{"formula": "La4Zn2N(100) slab", "sg": "C2/m", "xc": "r2SCAN", "surface energy γ [J m⁻²]": 0.8}